TaNb2MoC4 in P-1, P-1 order by r2SCAN+SOC (remark: doubtful: it includes the strain energy of another functional's geometry) => configurational energy (C2/m ordering taken as zero) -7.284 meV/atom